Simulation summary

We ran LDA on wurtzite CdSe in P63mc and found that its calculated lowest direct bandgap is 0.465 eV. In experiments on CdSe (P63mc), the band gap is 1.7 eV (300 K). When the (11-20) surface of HfWN2 in P-6m2 (5.8 Å film) is calculated with PBEsol, the surface energy γ is 2.71 J/m2. When a substitutional Al impurity at the Si site in orthorhombic PdSi (1 out of 16) is calculated with r2SCAN (remark: doubtful: it includes the strain energy of another functional's geometry), the substitution energy is -0.79 eV. When a neutral H interstitial in α-Ga2O3 in R-3c (40-atom cell) is calculated with PBE, the largest displacement magnitude among host-lattice atoms is 0.236 angstrom.